At the r2SCAN level, A15 Nb3Si (space group Pm-3n) shows a calculated density of 7.69 g/cm3, an energy relative to the most stable decomposition products of 84 meV per atom, an energy of cohesion of 6.40 eV/atom and a total DOS at the Fermi energy of 1.30 per eV per atom. Measurements on Nb3Si (hexagonal) find a density of 7.8 g/cm³.
According to PBEsol, tetragonal La₄Sb₃ (space group I4/mmm) has a calculated density of 6.64 g/cm3 and a total DOS at the Fermi energy of 0.72 per eV per atom.
According to HSE06, cubic PtRuP₆ (space group Pn3̄) has a computed band gap of 0.1 eV.
At the r2SCAN+rVV10 level, orthorhombic SnBeRb₂Te₄ (space group Fddd) shows an E_form of -0.7 eV/atom.
According to PBEsol, with HSE06's band energies, cubic PtSiS (space group P2₁3) (carriers: both) has a mobility of holes along the most favourable axis, computed using full matrix elements of 510 cm2/V·s, a weighted hole mobility μ(m*_DOS/m_e)^(3/2) of 810 cm2/V·s, a momentum scattering time of holes of 110 fs, an abs(S) at n_h = 10¹⁸ cm⁻³ (same model) of 470 μV/K, a relative contribution of acoustic modes to the resistivity of holes, to the nearest 5% of 5 % and a m*_DOS,h (HSE06 bands) of 1.36 mₑ.
At the r2SCAN+rVV10 level, perovskite barium hafnium sulfide shows a calculated density of 5.62 g/cm3, an energy relative to the most stable decomposition products of -28 meV per atom and an energy of cohesion of 5.79 eV/atom.
At the QSGW with the vertex level, orthorhombic silicon carbide (SiC) (space group Pnnm) shows a vertex-corrected QSGW band gap of 3.95 eV and an E_g^dir (QSGW + vertex) of 4.45 eV. Experiment gives SiC (3C, F-43m) a smallest direct gap of 6.0 eV (298 K). Experiment gives SiC (4H, P63mc) a band gap of 3.26 eV (below 5 K).
At the r2SCAN level, a (221) slab of cubic lithium oxide (Li₂O) (space group Pn3̄m) (remark: may be polar) shows an E_surf of 0.8 J/m^2.
At the r2SCAN+rVV10 level, trigonal MoSnO₂S₂ (space group P3m1) (temperature: 300) shows a lattice thermal conductivity κ_L in the c direction at room temperature from the phonon BTE with the r2SCAN functional of 1.77 W/m·K.
At the r2SCAN level, rhombohedral Si₁₃C₁₂N (space group R3) shows an E_form of -0.3 eV/atom.
At the r2SCAN level, MgAlF5 (space group C2/c) shows an E_form of -3.8 eV/atom.
According to r2SCAN, trigonal Al₃Zn₅Li₃ (space group P3m1) has a calculated density of 4.31 g/cm3, an energy relative to the most stable decomposition products of 126 meV per atom, an energy of cohesion of 2.12 eV/atom and a total DOS at the Fermi energy of 0.35 per eV per atom.